When the Al–C complex (Al_Si–Cᵢ) in Si (spin state with total moment 1 μB for defect charge 0 and 0 μB for defect charge -1, metastable form of the defect at charge 0) is calculated with r2SCAN meta-GGA (remark: from an extrapolated curve; such barriers missed their lab check, and real ones can be far lower), the classical activation energy for hole capture at charge -1, from the CC diagram is 0.51 eV. We ran r2SCAN meta-GGA on RuSi in Pm-3m (sheared along [-1-11] on (112), cell otherwise free to relax) (remark: this method missed its lab check; in r2SCAN an instability sets in before the peak) and found that its ideal shear strength (first maximum of the true stress) is 19.1 GPa and its theoretical shear strength normalised by the shear modulus is 0.149. When the Ga–N complex (Ga_Zr–N_O) in m-ZrO₂ (charge +1, spin 1/2, on the O site with 3 Zr at a mean 2.09 Å, about C1 symmetry, nucleus: O with 3 Zr at 2.11 to 2.22 Å, 2.73 Å from the atom with the most spin) is calculated with r2SCAN on HSE06 geometries (remark: this charge is never the stable one; in a test radical the isotropic part was over 25% off the all-electron value), the isotropic ¹⁷O hyperfine constant A_iso is -6.70 MHz and the A_dip(¹⁷O) (A∥ = A_iso + 2A_dip) is -4.34 MHz. We ran r2SCAN meta-GGA on InAs in F-43m (sheared along [1-10] on (110), cell otherwise free to relax) and found that its shear stress based on instantaneous area at a shear strain γ of 21% is 3.30 GPa, its shear stress based on instantaneous area at a shear strain γ of 24.5% is 3.66 GPa, its shear stress based on instantaneous area at a shear strain γ of 28% is 3.98 GPa, its shear stress based on instantaneous area at a shear strain γ of 31.5% is 4.26 GPa, its shear stress based on instantaneous area at a shear strain γ of 35% is 4.46 GPa and its shear stress based on instantaneous area at a shear strain γ of 38.5% is 4.58 GPa. We ran r2SCAN+rVV10 on HfO₂ in the antipolar Pbca phase with Sr substituting on 3.12% of cation sites and O-site vacancies on 1.56% (compensating) plus 3.12% (uncompensated) of O sites (zero stress, one Hf₃₁SrO₆₁ special quasirandom structure (SQS)) (remark: not checked against measurements) and found that its smallest pseudocubic lattice constant is 5.000 Å, its middle pseudocubic lattice parameter is 5.057 Å and its longest edge of the pseudocubic cell is 5.234 Å. We ran rev-vdW-DF2 on a bilayer of GaSe-type Ga2SSe (Se-Ga-Ga-S from the bottom) on GaSe in AbbA BaaB stacking (registry given bottom first, anions in caps, strained to a shared lattice constant a) (remark: not checked against measurements) and found that its valence band edge referenced to the upper vacuum level is -6.002 eV and its E_CBM − E_vac (top side) is -4.509 eV. When substitutional K on the Al site in CuAl₂ in I4/mcm is calculated with RPBE on r2SCAN geometries (remark: not checked against measurements), the K impurity formation energy, referenced to bulk K and bulk Al is 2.64 eV. When the Al–vacancy complex (Al_Y–Va_O) in cubic Y₂O₃ in Ia-3 (charge -2, on the Y site with 6 O at 2.25 to 2.33 Å, atom: O with 1 Al at 1.83 Å and 3 Y at 2.28 to 2.39 Å, 1.8 Å from the defect) is calculated with HSE06 ΔSCF on r2SCAN geometries (remark: such values missed their lab check), the O 1s core-level shift relative to the perfect crystal is -0.35 eV. When gaseous PEt2 (name: diethylphosphorus) is calculated with binary-encounter-Bethe (BEB) theory on G0W0 levels//ωB97X-D3(BJ) (remark: not checked against measurements), the total electron-impact ionization cross section at 10 eV is 0.351 Å², the total electron-impact ionization cross section at 12 eV is 1.09 Å², the total electron-impact ionization cross section at 15 eV is 2.85 Å², the total electron-impact ionization cross section at 20 eV is 6.64 Å², the total electron-impact ionization cross section at 30 eV is 11.9 Å² and the total electron-impact ionization cross section at 50 eV is 15.8 Å². When the aqueous cleavage of the Si-H bond of Si(OSiH3)2(SiH3)-H (a cluster model of silicon's native oxide) by F⁻ with NH4⁺ (3 further explicit waters, etchant at 1 mol/L, its parts already together, associative path) is calculated with ωB97M-V/SMD//B3LYP-D4 (remark: this method missed its lab check), the electronic energy ΔE of the prereaction complex referenced to the free reactants is -48.1 kJ mol⁻¹, the electronic energy ΔE of the first TS (formation of the silicon-fluorine bond) with the isolated reactants as zero is -30.3 kJ mol⁻¹, the Eel(adduct intermediate) − Eel(separated reactants) is -52.1 kJ mol⁻¹, the electronic energy of the second transition state relative to the separated reactants (Si-N forms, Si-H breaks and H transfer) is 13.1 kJ/mol and the electronic energy change from the isolated reactants to the product complex is -116.3 kJ mol⁻¹. When BP:Ge (F-43m, [Ge] = 2.7×10²¹ cm⁻³, 6.25% of the B sublattice) (neutral dopants in a periodic supercell, undoped r2SCAN lattice parameters, without SOC) is calculated with r2SCAN meta-GGA (remark: the same calculation in HSE06 missed its lab check), the computed doping-induced band gap change between the host-like band edges is -0.180 eV. When a foreign Co atom on the (0001) crystal face of Ru in P6₃/mmc ((01-19) vicinal, no reconstruction, step B (close-packed, triangular microfacet), alternating A/B steps, average terrace width 10.5 Å, first-layer Co_Ru at mid-terrace, 1 Co/8.1 Å of step) is calculated with DFT (PBEsol), the Δz above the unrelaxed top layer of the terrace is -0.14 Å and the shortest Co-Ru interatomic distance is 2.50 Å.